First-principles data

Y₅Si₃ in P6₃/mcm was studied in r2SCAN meta-GGA, where its density equals 4.43 g cm⁻³, its energy above the convex hull of competing phases equals -54 meV/atom, its cohesive energy per atom equals 5.11 eV per atom and its density of states at the Fermi level equals 0.51 per eV per atom. As measured, it has a density of 4.46 g/cm³ (Mn5Si3 type).

SrPtSb in P-6m2 was studied in r2SCAN+rVV10, where its density equals 8.44 g cm⁻³, its energy above the convex hull of competing phases equals 6 meV/atom, its cohesive energy per atom equals 4.68 eV per atom and its density of states at the Fermi level equals 0.45 per eV per atom.

BaB₂O₃F₂ in P31m was studied in r2SCAN meta-GGA, where its density equals 4.67 g cm⁻³ and its cohesive energy per atom equals 6.28 eV per atom.

Within r2SCAN+rVV10, TlCl in Cmcm is found to have a density of 6.54 g cm⁻³, an energy above the convex hull of competing phases of 27 meV/atom and a cohesive energy per atom of 3.02 eV per atom. In the lab, TlCl (Pm-3m) shows a density of 7.0183 g/cm³ and a cohesive energy of 117.5 kcal/mol, or 2.548 eV per atom (298 K).

Within r2SCAN+rVV10, WO₂F₂ in Fmm2 is found to have a density of 6.79 g cm⁻³, an energy above the convex hull of competing phases of -40 meV/atom and a cohesive energy per atom of 5.79 eV per atom.

BiPtI in R-3m was studied in r2SCAN+rVV10, where its density equals 10.17 g cm⁻³, its cohesive energy per atom equals 3.54 eV per atom and its density of states at the Fermi level equals 0.276 per eV per atom.

Within r2SCAN+rVV10, K₃Pt₂H₈ in P4/mmm is found to have a density of 4.30 g cm⁻³, an energy above the convex hull of competing phases of 183 meV/atom, a cohesive energy per atom of 2.87 eV per atom and a density of states at the Fermi level of 0.04 per eV per atom.

Within r2SCAN+D4, AuIrTe₄ in P-3m1 is found to have a density of 9.97 g cm⁻³, an energy above the convex hull of competing phases of 114 meV/atom and a density of states at the Fermi level of 0.63 per eV per atom.

BaCaPb in P6₃/mmc was studied in DFT (PBE), where its density equals 5.49 g cm⁻³, its energy above the convex hull of competing phases equals 74 meV/atom, its cohesive energy per atom equals 2.78 eV per atom and its density of states at the Fermi level equals 0.12 per eV per atom.

LiMo₆S₈ in R-3 was studied in DFT (PBEsol), where its density equals 5.29 g cm⁻³ and its density of states at the Fermi level equals 0.48 per eV per atom.

CsCdSb in P63/mmc was studied in r2SCAN+rVV10, where its density equals 5.12 g cm⁻³ and its cohesive energy per atom equals 2.15 eV per atom.

Mg11NiCu8Sn10 in R3m (no spin) was studied in r2SCAN meta-GGA, where its density equals 5.56 g cm⁻³, its cohesive energy per atom equals 3.08 eV per atom and its density of states at the Fermi level equals 0.326 per eV per atom.

Within r2SCAN meta-GGA, IrBe2B2 in I4/mmm (no spin) is found to have a density of 9.17 g cm⁻³, a cohesive energy per atom of 5.29 eV per atom and a density of states at the Fermi level of 0.244 per eV per atom.

SnSb₂ in P-3m1 was studied in DFT (PBEsol), where its density equals 7.08 g cm⁻³ and its density of states at the Fermi level equals 0.54 per eV per atom.

Within DFT (PBEsol), Rb₂CdIn₄As in Pmmn is found to have a density of 5.69 g cm⁻³ and a density of states at the Fermi level of 0.23 per eV per atom.

Pr₂MgGe₂ in P4/mbm was studied in r2SCAN meta-GGA, where its density equals 6.00 g cm⁻³, its energy above the convex hull of competing phases equals -37 meV/atom and its density of states at the Fermi level equals 0.34 per eV per atom.

Within r2SCAN+rVV10, Sc₂PS in R-3m is found to have a density of 3.50 g cm⁻³, an energy above the convex hull of competing phases of -2 meV/atom, a cohesive energy per atom of 5.75 eV per atom and a density of states at the Fermi level of 0.36 per eV per atom.

LuTi₂O₅Br in Cm was studied in r2SCAN meta-GGA, where its density equals 5.85 g cm⁻³ and its energy above the convex hull of competing phases equals 40 meV/atom.

Be₇SiN₆ in Pc was studied in r2SCAN meta-GGA, where its density equals 2.88 g cm⁻³, its energy above the convex hull of competing phases equals 44 meV/atom and its cohesive energy per atom equals 5.51 eV per atom.

Within r2SCAN meta-GGA, BiCuS₂ in Cmc2₁ is found to have a density of 6.26 g cm⁻³, an energy above the convex hull of competing phases of 17 meV/atom and a cohesive energy per atom of 3.36 eV per atom. Experiment gives BiCuS2 (emplectite, Pnma) a density of 6.38 g/cm³ (298 K, specific gravity).

Within r2SCAN+rVV10, Cd3Si6P8 in P4332 is found to have a density of 3.45 g cm⁻³ and a cohesive energy per atom of 3.81 eV per atom.

Within r2SCAN meta-GGA, ScTiCuBe₃ in R3m is found to have a density of 4.08 g cm⁻³, an energy above the convex hull of competing phases of 113 meV/atom, a cohesive energy per atom of 4.14 eV per atom and a density of states at the Fermi level of 0.74 per eV per atom.

MgZnSi in F-43m was studied in HSE06 hybrid DFT, where its density equals 3.64 g cm⁻³.

Within r2SCAN meta-GGA, YZrCN in P4/mmm is found to have a density of 6.18 g cm⁻³, a cohesive energy per atom of 6.93 eV per atom and a density of states at the Fermi level of 0.071 per eV per atom.